First-principles data

2H-MoSe2 (P63/mmc), interstitial Fe / r²SCAN+rVV10 (remark: a lower state may be missing) / on-site magnetic moment of Fe in the 0 charge state, integrated over the PAW sphere 2.10 μ_B / on-site magnetic moment of Fe in the -1 charge state, integrated over the PAW sphere 1.96 μ_B